compound	symmetry	system	observed	theory	remark	result
Pb7Ti16SnO48	C2/m	-	-	B3LYP	-	calculated band gap 2.5 eV
HoTe3	Cmcm	-	-	r²SCAN+D3	4f moments left out	net moment 0.0 μB per atom
Zr2V3Ru	P6_3/mmc	(10-12) face	-	r2SCAN	-	work function 3.6 eV
ZnSnP2O7	P-1	-	-	HSE06	-	net moment 0.0 μB per atom
SbB3O6	C2	-	-	DD-RSH-CAM with spin-orbit coupling	-	calculated excess of the least direct gap over the band gap by DD-RSH-CAM 0.64 eV
SbAsSe3	Pnma	(100) surface	-	r²SCAN+rVV10	-	surface energy 0.2 J/m²
Ni3Sb	Pm-3m	-	Ni3Sb (δ, Pmmn): formation enthalpy = -75.3 kJ/mol, or -0.195 eV/atom	r2SCAN	-	energy of formation -0.1 eV per atom
Sr2CuAl7	I4/mmm	-	-	r2SCAN	-	volume 21 Å³ per atom
La3Ni4P4O2	I4/mmm	-	-	r2SCAN	-	energy of formation -1.7 eV per atom
Ag2HgGeTe4	I-4	-	-	r²SCAN+rVV10	-	energy of formation -0.1 eV per atom
Ti5VIr6	Immm	(123) surface	-	r2SCAN	on (123), O next to Ti, H to Ir and Ti	barrier to splitting adsorbed H2O in r2SCAN 0.27 eV; transition-state energy for splitting H2O in r2SCAN -0.703 eV
rhombohedral K2Sn2O3	R-3m	-	-	r²SCAN+rVV10	-	energy of formation -1.6 eV per atom
Sc11GaAl12N24	Pm	(12-1) face	-	r2SCAN	-	surface energy 1.8 J/m²
CdNiFe4O8	R3m	-	-	r²SCAN+U	-	volume 11 Å³ per atom
Y3BiS6	P2_1/m	-	-	r2SCAN	-	calculated band gap 1.6 eV
La3CuSiSe7	P63	(10-10) surface	-	r2SCAN	-	surface energy 0.6 J/m²